DFT results

Task: estimate the PBEsol result for Fe (Im-3m) (in shear on (110) along [001], other stresses relaxed) (remark: past the first instability in PBEsol).
Answer: net magnetic moment of the 1-atom cell under a shear strain of 24.5% 2.23 μ_B, net magnetic moment of the 1-atom cell under a shear strain of 28% 2.24 μ_B, net magnetic moment of the 1-atom cell under a shear strain of 31.5% 2.25 μ_B and net magnetic moment of the 1-atom cell under a shear strain of 35% 2.26 μ_B

Q: What does r²SCAN give for an ordered alloy with O on 1 of 8 N sites in AlN (P63mc) (wurtzite structure, neutral Al8N7O cell of symmetry P1, in tension along [0001], other stresses relaxed) (remark: the cell distorts with no load, and only one orientation of that was followed; a metastable form, as the cell has a lower one with no load)?
A: The total magnetic moment of the 16-atom cell at a tensile strain of 0% is 0.98 μ_B, the total magnetic moment of the 16-atom cell at a tensile strain of 1% is 0.98 μ_B, the total magnetic moment of the 16-atom cell at a tensile strain of 2.5% is 0.97 μ_B, the total magnetic moment of the 16-atom cell at a tensile strain of 5% is 0.96 μ_B, the total magnetic moment of the 16-atom cell at a tensile strain of 7.5% is 0.95 μ_B and the total magnetic moment of the 16-atom cell at a tensile strain of 10% is 0.93 μ_B.